| Formula | Space group | Case | Method | Remark | Result |
|---|---|---|---|---|---|
| amorphous oxide of In and Zn in the atomic ratio 2:1 | - | In atom (neighbours O at 2.08, 2.08, 2.09, 2.21 and 2.25 Å; nearest metal In at 3.14 Å; 2.89 Å from the defect) at interstitial H (charge +1; as a hydroxyl; nearest metals Zn at 2.4 Å, In at 2.6 Å, Zn at 2.8 Å, In at 2.9 Å and In at 2.9 Å) | HSE06 ΔSCF on r2SCAN geometries | not checked against measurements; a learned potential made the glass; without the cell's charged background, about 0.2 eV higher per unit of positive charge | EB(In 3d) − ⟨EB(In 3d, defect-free film)⟩ 0.27 eV |
| CuAu-I ordered In0.5Ga0.5As | P-4m2, tetragonal | Be–S defect pair (Be_Ga–S_As), In and Ga in alternate (001) planes (the real alloy is mostly random), charge 0, atom: In with 3 As at 2.61 to 2.63 Å and 1 S at 2.64 Å, 2.6 Å from the defect | PBEsol ΔSCF on r2SCAN geometries | such values missed their lab check, which had only other elements; one k-point can split like atoms by about 0.3 eV | change in indium 3d binding energy from its perfect-crystal value 0.32 eV |